Calculated properties

DFT (r2SCAN) predicts that S substituting for Ti at the (131) twin boundary in C54 TiSi2 (1.37 solute atoms per nm², with a the shortest axis and c the longest) (remark: not checked against measurements) has a segregation energy relative to the equivalent site in bulk TiSi$_2$ (negative if bound), most stable site of -0.79 eV.